fourth transition state in the aqueous cleavage of the Si-Ge bond of Si(GeH3)(OH)2-GeH3 (a cluster model of SiGe) by H2F3⁻, 3 further explicit waters, etchant at 1 mol/L, associative path; at this point: 5 H transfers by ωB97M-V/SMD//B3LYP-D4 => q$_{IAO}$(central Si) 1.59 e, net atomic charge of the leaving Ge from IAO population analysis -0.14 e
Rh(100) slab with a single Ti-for-Rh substitution at 3.7 Å depth by BEEF-vdW on rescaled rev-vdW-DF2 geometries (remark: the same calculation in rev-vdW-DF2 missed its lab check on pure metals) => formation energy of substitutional Ti on the Rh site (referenced to the elemental solids) -2.19 eV
polar orthorhombic ZrO$_{2}$ (space group 29) with cation-site Sc at 18.8% and compensating O vacancies on 4.69% of the O sublattice, stress-free, one quasi-random Zr26Sc6O61 cell by PBEsol (remark: a more distorted form of the stress-free polar phase is lower) => orientationally averaged static dielectric constant, clamped cell 29.3, ε$_{aa}$(0) at fixed strain, a being the long axis 23.1, ε$_{22}$^S (static) 28.5, static dielectric constant along the polar c axis at fixed strain 36.2
anatase titanium dioxide, substitutional tin on the titanium site (SnTi), charge +1, spin 1/2, about C2v symmetry, nucleus: Ti with 6 O at 1.81 to 2.13 Å, 2.13 Å from the atom with the most spin, mean of 2 alike by DD-PBE0 on HSE06 geometries => isotropic hyperfine parameter a for ⁴⁷Ti 2.60 MHz, dipolar hyperfine constant T for ⁴⁷Ti (A∥ = a$_{iso}$ + 2T) -0.15 MHz, ⁴⁷Ti quadrupolar coupling constant 27.6 MHz, N↑ − N↓ in the atom's Voronoi cell -0.021 electrons
gaseous MnO3, name: manganese trioxide by CCSD(T)//ωB97X-D3(BJ) (remark: not checked against measurements; spin-contaminated) => vertical electron affinity (VEA) 3.68 eV, adiabatic electron affinity (EA_a) 3.85 eV
bare Cu(111), surface Cu atom (bonded to 9 Cu, and to Si and I of the adsorbate; level with the adsorbate-free surface's top heavy atom) beside reacted SiH2I2 (split into H2ISi (on Cu) and I (on Cu)), coverage 1.14 per nm² by r2SCAN ΔSCF on r2SCAN+rVV10 geometries (remark: its lab check passed, but had no case like this; other products may be lower) => E$_{B}$(Cu 2p3/2) (E$_{F}$ = 0, calibrated to one experimental line) 933.16 eV, Cu 2p3/2 BE shift from the substrate signal 0.36 eV, initial-state term of ΔE$_{B}$(Cu 2p3/2) relative to the substrate line 0.37 eV, final-state (screening) contribution to the Cu 2p3/2 binding energy shift from the substrate line -0.01 eV
Si atom adsorbed on the Si-terminated C49-TiSi$_{2}$(021) surface, ideal cut by PBEsol (remark: the same calculation in r2SCAN missed its lab check on pure metals' adatoms; another, rearranged cut of this plane is lower; this ideal face wouldn't be stable in equilibrium) => migration barrier parallel to [100] 0.24 eV, diffusion barrier along [100] measured from the lowest-energy metastable state on the pathway 0.12 eV
F-covered Si(111) with one adatom bound to each topmost Si, etch step (*Si)3SiF + HCl(g) → (*Si)2SiClF + *SiH (HCl breaking the Si-Si back bond), 1.15 nm² cell by r2SCAN+rVV10 => Si-Cl distance at the transition state (a bond that the reaction forms) 2.33 Å, Si-H distance at the transition state (a bond that the reaction forms) 1.84 Å, chlorine–hydrogen separation in the transition state for the bond that breaks 1.46 Å, TS bond distance of the Si–Si bond cleaved in the reaction 2.77 Å, lower limit of the transition-state imaginary vibrational frequency 682 1/cm
m-Ni$_{4}$B$_{3}$, r2SCAN structure, axes b < a < c by PBEsol => resistivity scaling figure of merit ρλ (constant-λ approximation, from orientation-averaged σ) 16.1 ×10⁻¹⁶ Ω m²
Ru(cyclo[CH2CHCHCHCHCH])(cymene) adsorbed on Ru(10-11), cymene: p-cymene by rev-vdW-DF2 => minimum Ru-Ru bond length between adsorbate and surface 2.44 Å, nearest-neighbour C_ads–Ru_surf distance 2.15 Å, nearest-neighbour H_ads–Ru_surf distance 2.01 Å, longest C–C bond in the adsorbed species 1.54 Å, r$_{max}$(Ru–C), adsorbate-internal bonds 2.43 Å, r$_{max}$(Ru–H), adsorbate-internal bonds 1.95 Å
H$_{2}$SO$_{4}$-facilitated splitting of the Si–N linkage of Si(NH$_{2}$)$_{2}$(OH)-NHSiH$_{3}$ (a molecular model of silicon nitride) by water in aqueous media, 3 further explicit waters, etchant at 1 mol/L, its parts already together, associative path by r2SCAN-D4/SMD//B3LYP-D4 (remark: this method missed its lab check; in ωB97M-V/SMD it lies below a neighboring minimum, so is no barrier from that side) => Gibbs free energy of the second transition state (H transfer) relative to the separated reactants at 25 °C -70.1 kJ mol⁻¹, Gibbs free energy change at 25 °C from the separated reactants to transition state 4 (H-transfer step) -68.7 kJ mol⁻¹
ScAg2 (I4/mmm), r2SCAN structure by r2SCAN+SOC => Fermi velocity averaged over the Fermi surface 6.55 ×10⁵ m/s
Nb (niobium) (#229), freestanding 2.97 nm thick membrane with (111) surface orientation, made, 31 atomic layers by RPBE on rescaled r2SCAN geometries (remark: a slightly lower magnetic state may exist) => g(E$_{F}$), electronic density of states per atom at the Fermi level 1.43 states/(eV atom)
amorphous 3:1:2 indium-gallium-zinc oxide, 24 Zn atoms, defect-free, quenched sample 4 by r²SCAN (remark: not checked against measurements; a learned potential made the glass) => initial-state Zn 1s XPS shift (std. dev. over atoms) 0.25 eV, most negative deviation of the initial-state zinc 1s binding energy from its mean -0.70 eV, highest initial-state Zn 1s core-level shift (CLS) with respect to the atoms' mean binding energy 0.37 eV
L12-ordered CuAu$_{3}$, r2SCAN structure by HSE06 => Fermi velocity averaged over the Fermi surface 13.0 ×10⁵ m/s
TiCr$_{2}$ (#227), (111) top surface, current along [10-1], single crystal with fully diffuse surfaces by r2SCAN + a Boltzmann size-effect model (remark: not checked against measurements; its bulk resistivity comes from a calculation that missed its lab check) => thin-film resistivity at 295 K and 5 nm thickness 26.0 μΩ-cm, thin-film resistivity at 295 K and 10 nm thickness 20.2 μΩ-cm, thin-film resistivity at 295 K and 20 nm thickness 17.1 μΩ-cm